First-principles data

We ran HSE06 on r2SCAN+rVV10 geometries on antipolar orthorhombic (Pbca) ZrO2 with Y on 6.25% of the cation sites and compensating vacancies on 1.56% of the O sites (clamped to the polar phase's (111) plane at -3% biaxial strain, in its own lowest orientation, one quasi-random Zr30Y2O63 cell) (remark: not checked against measurements) and found that its theoretical band gap (counting any defect levels) is 4.71 eV.